crystal	space group	theory	result
LaMg2Ag3	P4/mmm	r2SCAN	Mg quadrupolar coupling magnitude 1.63 MHz; highest Mg NQR frequency 0.488 MHz
Mg2Rh12B7	P-6	r2SCAN	Im ε_inter at ħω = 3 eV 13; Im ε_inter at ħω = 5 eV 8.9
brownmillerite Ca2MnGaO5	Ima2	r²SCAN+U	11 component of the elastic stiffness tensor in Voigt notation 193 GPa; 12 component of the elastic stiffness tensor in Voigt notation 124 GPa; 13 component of the elastic stiffness tensor in Voigt notation 100 GPa; 22 component of the elastic stiffness tensor in Voigt notation 213 GPa; 23 component of the elastic stiffness tensor in Voigt notation 74.5 GPa; 33 component of the elastic stiffness tensor in Voigt notation 222 GPa
Fr2NaInBr6	Fm-3m	r²SCAN+rVV10	DOS effective mass md* of the conduction band 0.35 mₑ; 300 K effective density of conduction-band states NC 5.2e+18 cm⁻³; energy separation between the two lowest conduction bands 2.94 eV; hole eff. mass 1.9 mₑ; density of states effective mass of holes 7.2 mₑ; effective density of states in the valence band at room temperature 4.8e+20 cm⁻³
Y3CuZn2	P4/mmm	r2SCAN	mean atomic volume 22.0 A^3/atom
Rb3PrNd2Te6	C2/m	r²SCAN+rVV10	mean atomic volume 39.0 A^3/atom
MgFeO3	R-3	r²SCAN+U shifted to the HSE06 gap	refractive index in the long-wavelength limit 2.64; high-frequency dielectric constant 6.99; refractive index at 589 nm 3.55; long-wavelength Δn 0.254; Δn(589 nm) 0.681; direct absorption onset at α = 1 μm⁻¹ 1.77 eV
Y2CoGa3	Cm	r2SCAN	n(Y 4d) per atom summed over filled states 2.1; centroid of the occupied Y 4d PDOS (EF = 0) -2.25 eV; n(Co 3d) per atom summed over filled states 7.7; centroid of the occupied Co 3d PDOS (EF = 0) -2.16 eV; n(Ga 4s) per atom summed over filled states 1.1; centroid of the occupied Ga 4s PDOS (EF = 0) -6.69 eV
Na3Mg2US6	C2/m	r2SCAN	formation energy per atom -1.64 eV per atom
LiAgNpBr6	P-31c	r²SCAN+U	electric field gradient (EFG) Vzz at bromine nuclei 13.7 ×10²¹ V/m²; (Vxx − Vyy)/Vzz at the Br site 0.91; Br quadrupolar coupling magnitude 102 MHz; highest Br NQR frequency 57.6 MHz
NiPd(BO3)2	R-3	r²SCAN+U	pressure derivative of the band gap 10.4 meV/GPa; calculated V(dE_g/dV) -1.82 eV; calculated volume deformation potential of the minimum direct band gap -1.79 eV; normalized volume derivative of the magnetic moment, (V/M)(dM/dV) 0.03; modulus of hydrostatic compression 174 GPa
Ag2CdSiTe2Se2	Fmm2	r²SCAN+rVV10 shifted to the HSE06 gap	calculated absorption onset relative to the band gap 0.37 eV; direct absorption onset at α = 10 μm⁻¹ 2.51 eV; optical absorption coefficient for vertical transitions at a wavelength of 589 nm 7.4 per μm; limiting efficiency of a 0.5-micrometre-thick solar cell based on the direct absorption spectrum 22.8 %